Calculated properties

We ran DFT-r2SCAN on an O atom (bonded to 3 Ga; 3.43 Å from the defect) at interstitial H (charge -1; as a hydroxyl; nearest metals Ga at 2.5 Å, Ga at 2.8 Å, Ga at 2.8 Å, Ga at 2.8 Å and Zn at 3.2 Å) in amorphous GaZnO_x (Ga/Zn = 5/1) (remark: not checked against measurements; a learned potential made the glass; metals trap two of the electrons; without the cell's charged background, about 0.2 eV higher per unit of positive charge; with the core hole its sign may differ) and found that its initial-state O 1s core-level shift (CLS) from the mean O binding energy in the defect-free film is -0.14 eV and its initial-state chemical shift of the O 1s XPS binding energy from the same atom's defect-free value is -0.65 eV.
We ran DFT-r2SCAN on an O atom (bonded to 2 In and 1 Zn; 3.63 Å from the defect) at interstitial H (charge +1; as a hydroxyl; nearest metals Zn at 2.4 Å, Zn at 2.5 Å, Zn at 2.5 Å, In at 2.6 Å and In at 3.0 Å) in a-In–Ga–Zn–O with cation ratio In:Ga:Zn = 2:1:2 (remark: not checked against measurements; a learned potential made the glass; includes a lasting rearrangement of the glass; without the cell's charged background, about 0.2 eV higher per unit of positive charge; with the core hole its sign may differ) and found that its initial-state O 1s core-level shift (CLS) from the mean O binding energy in the defect-free film is -0.43 eV and its initial-state chemical shift of the O 1s XPS binding energy from the same atom's defect-free value is -0.20 eV.
We ran DFT-r2SCAN on an O atom (bonded to 2 Ga; 3.53 Å from the defect) at interstitial H (charge -1; as a hydroxyl; nearest metals Ga at 2.4 Å, In at 2.7 Å, Ga at 3.0 Å, Ga at 3.3 Å and Ga at 3.4 Å) in a-In–Ga–Zn–O with cation ratio In:Ga:Zn = 1:4:1 (remark: not checked against measurements; a learned potential made the glass; metals trap two of the electrons, and in HSE06 such forms are almost never as stable as charge +1; includes a lasting rearrangement of the glass; without the cell's charged background, about 0.2 eV higher per unit of positive charge; with the core hole its sign may differ) and found that its initial-state O 1s core-level shift (CLS) from the mean O binding energy in the defect-free film is -0.18 eV and its initial-state chemical shift of the O 1s XPS binding energy from the same atom's defect-free value is -0.06 eV.
We ran DFT-r2SCAN on an O atom (bonded to 2 In and 1 Zn; 2.80 Å from the defect) at an O vacancy holding one H (charge -1; as H on metal; the missing O was bonded to 1 In, 2 Ga and 1 Zn; nearest metals Ga at 1.5 Å, Zn at 1.7 Å, In at 2.4 Å, Ga at 2.5 Å and Ga at 2.9 Å) in a-InGaZnO$_4$ (remark: not checked against measurements; a learned potential made the glass; it may ionize in a larger cell; metals trap two of the electrons, and in HSE06 such forms are almost never as stable as charge +1; without the cell's charged background, about 0.2 eV higher per unit of positive charge; with the core hole its sign may differ) and found that its initial-state O 1s core-level shift (CLS) from the mean O binding energy in the defect-free film is -0.57 eV and its initial-state chemical shift of the O 1s XPS binding energy from the same atom's defect-free value is 0.06 eV.
When an O atom (bonded to 3 In and 1 Ga; 2.59 Å from the defect) at interstitial H (charge +1; as a hydroxyl; nearest metals Ga at 2.4 Å, In at 2.6 Å, In at 2.7 Å, In at 2.8 Å and In at 3.1 Å) in amorphous InGaO_x (In/Ga = 3/1) is calculated with DFT-r2SCAN (remark: not checked against measurements; a learned potential made the glass; without the cell's charged background, about 0.2 eV higher per unit of positive charge; with the core hole its sign may differ), the initial-state O 1s core-level shift (CLS) from the mean O binding energy in the defect-free film is -0.33 eV and the initial-state chemical shift of the O 1s XPS binding energy from the same atom's defect-free value is 0.12 eV.
We ran DFT-r2SCAN on an O atom (bonded to 2 In and 1 Ga; to 2 In and 2 Ga without the defect; 2.80 Å from the defect) at an O vacancy (charge +2; the missing O was bonded to 3 Ga; nearest metals Ga at 2.2 Å, Ga at 2.5 Å, Ga at 2.6 Å, Ga at 2.8 Å and Ga at 3.1 Å) in amorphous In-Ga oxide (In:Ga = 2:1) (remark: not checked against measurements; a learned potential made the glass; the structure isn't a minimum in HSE06; without the cell's charged background, about 0.2 eV higher per unit of positive charge; with the core hole its sign may differ) and found that its initial-state O 1s core-level shift (CLS) from the mean O binding energy in the defect-free film is -0.04 eV and its initial-state chemical shift of the O 1s XPS binding energy from the same atom's defect-free value is -0.23 eV.
We ran DFT-r2SCAN on an O atom (bonded to 1 In and 2 Ga; 3.82 Å from the defect) at interstitial H (charge -1; as a hydroxyl; nearest metals Ga at 2.5 Å, In at 2.7 Å, Ga at 2.7 Å, In at 2.9 Å and Ga at 3.1 Å) in a-In–Ga–Zn–O with cation ratio In:Ga:Zn = 3:1:1 (remark: not checked against measurements; a learned potential made the glass; it may ionize in a larger cell; metals trap two of the electrons, and in HSE06 such forms are almost never as stable as charge +1; includes a lasting rearrangement of the glass; without the cell's charged background, about 0.2 eV higher per unit of positive charge; with the core hole its sign may differ) and found that its initial-state O 1s core-level shift (CLS) from the mean O binding energy in the defect-free film is -0.56 eV and its initial-state chemical shift of the O 1s XPS binding energy from the same atom's defect-free value is -0.15 eV.
When an O atom (bonded to 4 In; 3.96 Å from the defect) at an O vacancy with one H 3.7 Å away (charge -1; as H on metal; the missing O was bonded to 4 In; the metals nearest to the vacant site are Ga at 1.7 Å, In at 1.7 Å, In at 1.8 Å, In at 3.2 Å and Zn at 3.6 Å) in a-In–Ga–Zn–O with cation ratio In:Ga:Zn = 4:1:1 is calculated with DFT-r2SCAN (remark: not checked against measurements; a learned potential made the glass; it may ionize in a larger cell; metals trap two of the electrons, and in HSE06 such forms are almost never as stable as charge +1; without the cell's charged background, about 0.2 eV higher per unit of positive charge; with the core hole its sign may differ), the initial-state O 1s core-level shift (CLS) from the mean O binding energy in the defect-free film is -0.01 eV and the initial-state chemical shift of the O 1s XPS binding energy from the same atom's defect-free value is 0.08 eV.
We ran DFT-r2SCAN on an O atom (of a hydroxyl; neighbours Ga at 1.96 Å (which has 5 O), Ga at 2.09 Å (5 O), In at 2.19 Å (6 O); H at 0.989 Å; 0.99 Å from the defect) at interstitial H (charge +1; as a hydroxyl; nearest metals Ga at 2.6 Å, Ga at 2.6 Å, In at 2.7 Å, Zn at 2.8 Å and Ga at 2.8 Å) in amorphous In-Ga-Zn oxide (In:Ga:Zn = 2:3:1) (remark: not checked against measurements; a learned potential made the glass; includes a lasting rearrangement of the glass; without the cell's charged background, about 0.2 eV higher per unit of positive charge; with the core hole its sign may differ) and found that its initial-state O 1s core-level shift (CLS) from the mean O binding energy in the defect-free film is 0.69 eV and its initial-state chemical shift of the O 1s XPS binding energy from the same atom's defect-free value is 1.25 eV.
When an O atom (bonded to 4 In; 3.28 Å from the defect) at interstitial H (charge -1; as H on metal; nearest metals In at 1.7 Å, In at 2.5 Å, In at 3.1 Å, In at 3.3 Å and In at 3.4 Å) in amorphous InZnO_x (In/Zn = 5/1) is calculated with DFT-r2SCAN (remark: not checked against measurements; a learned potential made the glass; usually not the lowest form at this charge; includes a lasting rearrangement of the glass; without the cell's charged background, about 0.2 eV higher per unit of positive charge; with the core hole its sign may differ), the initial-state O 1s core-level shift (CLS) from the mean O binding energy in the defect-free film is 0.11 eV and the initial-state chemical shift of the O 1s XPS binding energy from the same atom's defect-free value is -0.12 eV.
When an O atom (bonded to 2 In and 1 Ga; 3.05 Å from the defect) at an O vacancy holding one H (charge -1; as H on metal; the missing O was bonded to 1 In and 2 Ga; nearest metals Ga at 1.7 Å, In at 1.8 Å, Ga at 2.2 Å, Ga at 3.2 Å and Ga at 3.3 Å) in amorphous InGaO_x (In/Ga = 1/5) is calculated with DFT-r2SCAN (remark: not checked against measurements; a learned potential made the glass; metals trap two of the electrons, and in HSE06 such forms are almost never as stable as charge +1; without the cell's charged background, about 0.2 eV higher per unit of positive charge; with the core hole its sign may differ), the initial-state O 1s core-level shift (CLS) from the mean O binding energy in the defect-free film is -0.33 eV and the initial-state chemical shift of the O 1s XPS binding energy from the same atom's defect-free value is -0.29 eV.
When an O atom (bonded to 2 In, 1 Ga and 1 Zn; 3.14 Å from the defect) at an O vacancy (charge +2; the missing O was bonded to 2 Ga and 1 Zn; nearest metals Zn at 2.1 Å, Ga at 2.3 Å, Ga at 2.9 Å, Ga at 3.0 Å and Zn at 3.7 Å) in a-In–Ga–Zn–O with cation ratio In:Ga:Zn = 1:2:1 is calculated with DFT-r2SCAN (remark: not checked against measurements; a learned potential made the glass; without the cell's charged background, about 0.2 eV higher per unit of positive charge; with the core hole its sign may differ), the initial-state O 1s core-level shift (CLS) from the mean O binding energy in the defect-free film is -0.06 eV and the initial-state chemical shift of the O 1s XPS binding energy from the same atom's defect-free value is 0.07 eV.
We ran DFT-r2SCAN on an O atom (neighbours Zn at 1.92 Å (which has 5 O), In at 2.08 Å (5 O), In at 2.33 Å (6 O), In at 2.34 Å (3 O); 3.54 Å from the defect) at an O vacancy with one H 2.1 Å away (charge -1; as H on metal; the missing O was bonded to 3 In and 1 Zn; the metals nearest to the vacant site are In at 1.6 Å, In at 1.8 Å, Zn at 2.4 Å, In at 2.8 Å and In at 3.5 Å) in a-In–Ga–Zn–O with cation ratio In:Ga:Zn = 10:1:1 (remark: not checked against measurements; a learned potential made the glass; it may ionize in a larger cell; metals trap two of the electrons, and in HSE06 such forms are almost never as stable as charge +1; without the cell's charged background, about 0.2 eV higher per unit of positive charge; with the core hole its sign may differ) and found that its initial-state O 1s core-level shift (CLS) from the mean O binding energy in the defect-free film is -0.23 eV and its initial-state chemical shift of the O 1s XPS binding energy from the same atom's defect-free value is -0.40 eV.
We ran DFT-r2SCAN on an O atom (bonded to 3 In and 1 Zn; 3.17 Å from the defect) at an O vacancy (charge 0; the missing O was bonded to 3 In and 1 Zn; nearest metals In at 1.7 Å, In at 2.2 Å, Zn at 2.3 Å, In at 2.7 Å and Zn at 3.4 Å) in amorphous InZnO_x (In/Zn = 2/1) (remark: not checked against measurements; a learned potential made the glass; it may ionize in a larger cell; with the core hole its sign may differ) and found that its initial-state O 1s core-level shift (CLS) from the mean O binding energy in the defect-free film is 0.09 eV and its initial-state chemical shift of the O 1s XPS binding energy from the same atom's defect-free value is -0.24 eV.
We ran DFT-r2SCAN on an O atom (bonded to 2 In and 1 Ga; to 2 In and 2 Ga without the defect; 3.37 Å from the defect) at an O vacancy (charge +2; the missing O was bonded to 3 Ga; nearest metals Ga at 1.9 Å, Ga at 2.1 Å, Ga at 2.4 Å, Ga at 3.1 Å and In at 3.3 Å) in amorphous In-Ga oxide (In:Ga = 1:2) (remark: not checked against measurements; a learned potential made the glass; without the cell's charged background, about 0.2 eV higher per unit of positive charge; with the core hole its sign may differ) and found that its initial-state O 1s core-level shift (CLS) from the mean O binding energy in the defect-free film is 0.22 eV and its initial-state chemical shift of the O 1s XPS binding energy from the same atom's defect-free value is -0.42 eV.
We ran DFT-r2SCAN on an O atom (bonded to 2 In and 2 Zn; 2.93 Å from the defect) at an O vacancy holding one H (charge +1; as H on metal; the missing O was bonded to 4 Zn; nearest metals Zn at 1.9 Å, Zn at 2.0 Å, Zn at 2.0 Å, Zn at 2.6 Å and In at 3.0 Å) in amorphous InZnO_x (In/Zn = 1/5) (remark: not checked against measurements; a learned potential made the glass; without the cell's charged background, about 0.2 eV higher per unit of positive charge; with the core hole its sign may differ) and found that its initial-state O 1s core-level shift (CLS) from the mean O binding energy in the defect-free film is 0.13 eV and its initial-state chemical shift of the O 1s XPS binding energy from the same atom's defect-free value is 0.17 eV.